Computed values

We ran HSE06 on C at the O position (CO) in ferroelectric orthorhombic HfO2 (charge +1, spin 1/2, on the O site with 4 Hf at a mean 2.18 Å, about C1 symmetry, nucleus: C with 1 O at 1.44 Å and 4 Hf at 2.22 to 2.51 Å, part of the defect and with the most spin) (remark: the electron may be partly the host's own) and found that its ¹³C Fermi contact term a is 55.1 MHz, its dipolar ¹³C hyperfine coupling constant T (A∥ = a_iso + 2T) is 63.2 MHz, its site spin magnetisation (Voronoi-cell integration) is 0.647 electrons, its spin-up minus spin-down s occupation in the atom's PAW sphere is 0.019 electrons and its Np↑ − Np↓ in the atom's PAW sphere is 0.339 electrons.
We ran r2SCAN+rVV10 on RuCp2 adsorbed on hydroxylated rutile SnO2(110), with 4.7 terminal OH and 4.7 bridging OH per nm² (0.78 intact molecules per nm²) (remark: the gap nearly closes, so it's sensitive to the cell and method) and found that its shortest adsorbate-surface H(ads)···Sn(surf) contact (non-bonded) is 3.23 angstrom.